N_O near the a-HfO2/a-In3GaZn2O8 interface, 0.5 Å into the amorphous HfO2 from interface 1, at a site bonded to 2 Hf + 1 In + 1 Zn, Fermi level at the VBM of amorphous In3GaZn2O8, against N2 molecules and O2 molecules / HISS (remark: one site in one model; includes a wider rearrangement of the stack; not converged with the cell's size; not checked against measurements) / formation energy (charge +5): -4.34 eV / formation energy (charge +4): -2.91 eV / formation energy (charge +3): 0.07 eV
amorphous InGaZnO4 quenched at 270 K/ps, O atom (of those within 4 Å) whose 1s level changes most at an O vacancy holding one H (charge -1; with two electrons trapped on metals) / LAK ΔSCF on r2SCAN geometries (remark: not checked against measurements; a learned potential made the glass; without the cell's charged background, about 0.2 eV higher per unit of positive charge; most sites may ionize in a larger cell; some sites aren't minima in HSE06; some sites include a lasting rearrangement of the glass; most sites are probably less stable than at charge +1) / core-level O 1s binding-energy shift (relative to its element's mean in the defect-free film, mean over 26 sites): -0.30 eV / core-level O 1s binding-energy shift (relative to its element's mean in the defect-free film, lowest of 26 sites): -1.54 eV / core-level O 1s binding-energy shift (relative to its element's mean in the defect-free film, highest of 26 sites): 0.78 eV / core-level O 1s binding-energy shift (relative to its element's mean in the defect-free film, mean over the 3 sites where it's bonded to 1 Ga and 2 Zn): -0.02 eV / core-level O 1s binding-energy shift (relative to its element's mean in the defect-free film, mean over the 4 sites where it's bonded to 1 In and 2 Ga): -0.03 eV